We ran optB88-vdW on the W-Al compound WAl [P6_3/mmc] and found that its volume is 15.6 Å³ per atom.